DFT results

compound, symmetry, theory, formation energy [eV per atom]
Zn2Mg2SSe3, "P3m1, trigonal", r²SCAN, -1.16
SnCaTe2, "P4/mmm, tetragonal", PET-MAD-S 1.6 (machine-learned potential), -1.10